Simulation summary

## β-Si$_3$N$_4$(0001) (NH$_2$: 6.0 nm⁻², NH: 6.0 nm⁻²), band of the antisymmetric Si-N stretch of NH bonded to two Si (mixed with the bend of NH bonded to two Si; motion of the slab's own bonds; 9 modes per cell), slab model with a cell area of 1.5 nm²
r2SCAN+rVV10 results
remark: not checked against measurements
absolute IR intensity A per cell (E-field perpendicular to the surface): 35 km/mol

## a-SiO$_2$ (4.1 OH/nm²), band of the O-H stretch of weakly hydrogen-bonded OH bonded to Si (one mode per cell) at the reacting site after the step O-H* + SiH2I2 → O-SiH2I* + HI, slab model with a cell area of 1.5 nm²
rev-vdW-DF2 results
remark: not checked against measurements; one small patch, and a learned potential made the glass; the product may have lower forms
absolute IR intensity A per cell (E-field perpendicular to the surface): 10 km/mol

## hydroxylated α-Al2O3(0001), with 15.3 bridging OH per nm², band of the Hf-O stretch of O bonded to two Al and Hf (mixed with the skeletal bend at Al bonded to six O; Al-O stretch of O bonded to two Al and Hf; one mode per cell) at the reacting site before the step O-HfCl3* + H2O → O-HfCl2(OH)* + HCl (earlier: HfCl4 binds at O-H and loses Cl as HCl), 1.4 nm² cell
DFT-PBEsol results
remark: not checked against measurements
absolute IR intensity A per cell (E-field perpendicular to the surface): 110 km/mol

## clean Si(001)-2×1, band of the bend of GeH bonded to three Si (2 modes per cell) at the reacting site after the step PH3(g) → PH2* + H* (at the two atoms of one dimer (bare Si and bare Ge)), 2.4 nm² cell
DFT-PBEsol results
remark: not checked against measurements; the product may have lower forms
absolute IR intensity A per cell (E-field perpendicular to the surface): 0.0 km/mol

## (2×1)-reconstructed Si$_{0.5}$Ge$_{0.5}$(100) surface with each dimer atom capped by a single H, band of the Si-H stretch of SiH bonded to three Ge (one mode per cell) at the reacting site before the step Si-H* + SiMe3(NMe2) → Si-SiMe3* + HNMe2, slab model with a cell area of 1.2 nm²
DFT-PBEsol results
remark: not checked against measurements; one random arrangement of the alloy; rough, from few k-points
integrated IR absorption intensity per cell, summed over both in-plane polarisations: 18 km/mol

## GaN(0001) with NH$_3$ on one quarter of the topmost Ga atoms and NH$_2$ on all the others, band of the N-H stretch of hydrogen-bonded NH3 bonded to Ga (the 2nd highest in wavenumber of 3 such; 3 modes per cell), slab model with a cell area of 1.0 nm²
r2SCAN+rVV10 results
remark: not checked against measurements; the slab has an unscreened polarization field
absolute IR intensity A per cell (E-field perpendicular to the surface): 0.4 km/mol

## hydroxylated h-La$_2$O$_3$(0001) (10.0 OH nm⁻²), band of the bend of OH bonded to three La (the 3rd highest in wavenumber of 6 such; one mode per cell), slab model with a cell area of 1.2 nm²
rev-vdW-DF2 results
remark: not checked against measurements; one of several forms of this termination
absolute IR intensity A per cell (E-field perpendicular to the surface): 1.3 km/mol